First-principles data

r2SCAN+rVV10 run on cubic Ca3AlO [Pm-3m] finished: D(E) averaged from about 0.2 eV below to about 0.2 eV above EF = 0.651 states/eV per atom